{"compound": "Hf3Pt2", "space_group": "P-3m1", "method": "rev-vdW-DF2", "DOS near E_F (about ±0.2 eV) [states/eV per atom]": 0.930}
{"compound": "HgMg3S2Se2", "space_group": "Pmm2", "method": "r2SCAN", "remark": "without LO-TO splitting", "highest phonon wavenumber at q = 0 (without LO–TO splitting) [cm-1]": 365}